crystal & system & method & remark & result \\
\hline
paired Sc_Al and V_N at the 180° DW on (21-30) in wz-AlN & IDB* structure, kink-kink separation 2.5 cells, kink-mediated wall motion using the existing kinks, charge q = +1, defect at (0.333, 0.667, 0) + (-0.333, 0.333, 0) in nonpolar-parent fractional coordinates, areal density 1/(123 Å²) on the wall & r²SCAN on r²SCAN+rVV10 geometries & not checked against measurements; uncorrected for its images' field, which can attract the wall & binding energy of the defect to the domain wall, positive for attraction 0.345 eV; absolute energy difference between the two domains 0.000 eV \\
V_O point defect at the 180° DW on (010) in o-Hf$_{0.5}$Zr$_{0.5}$O$_{2}$ (Pca2_1) & with the tetragonal pattern kept and the polar layers in register, cations ordered in planes that alternate along c, at -2% biaxial strain across the polar axis, charge 0, defect at (0.25, 0.75, 0.25) of the non-polar parent's cell, 3-fold O site, one defect per 53 Å² of wall & LDA on r²SCAN+rVV10 geometries & not checked against measurements & binding energy of the defect to the domain wall, positive for attraction 0.063 eV; absolute energy difference between the two domains 0.001 eV \\
N in place of O at the 180° domain wall on (010) in polar orthorhombic (Pca21) Hf0.5Zr0.5O2 & with the tetragonal pattern kept and the polar layers in register, cations ordered in planes that alternate along c, at -1% biaxial strain across the polar axis, charge -1, defect at (0.25, 0.75, 0.25) of the non-polar parent's cell, 3-fold O site, one defect per 53 Å² of wall & r²SCAN on r²SCAN+rVV10 geometries & not checked against measurements; the wall slides freely from some places; the wall is held partway through a step, so it depends on the defects' spacing; uncorrected for its images' field, which can attract the wall & binding energy of the defect to the domain wall, positive for attraction 0.299 eV \\
proton bound to O at the head-to-tail 90° domain wall on (011) in polar orthorhombic (Pca21) Hf0.5Zr0.5O2 & a twin that exchanges b and c, by the operation (a,c,b), cations ordered in planes that alternate along a, charge +1, defect at (0.25, 0.75, 0.75) of the non-polar parent's cell, 3-fold O site, one defect per 75 Å² of wall & HSE06 on r²SCAN+rVV10 geometries & not checked against measurements; the periodic cell distorts the wall's potential step; the wall slides freely from some places; the wall is held partway through a step, so it depends on the defects' spacing; uncorrected for its images' field, which can attract the wall & binding energy of the defect to the domain wall, positive for attraction 0.243 eV \\
Ba_Al at the 180° (11-20) domain wall in wurtzite AlN & armchair polarity inversion boundary, -1 charge state, one defect for every 107 Å² of boundary & r²SCAN+rVV10 & not checked against measurements; a deeper place may be missing; uncorrected for its images' field, which can attract the wall & binding energy of the defect to the domain wall, positive for attraction 0.078 eV \\
Zr in place of Zn at the 180° domain wall on (21-30) in wurtzite ZnO & an IDB* with a kink every 2½ cells, whose step moves those kinks, charge +2, one defect per 89 Å² of wall & LDA on r²SCAN+rVV10 geometries & not checked against measurements; uncorrected for its images' field, which can attract the wall & binding energy of the defect to the domain wall, positive for attraction 0.282 eV; absolute energy difference between the two domains 0.000 eV \\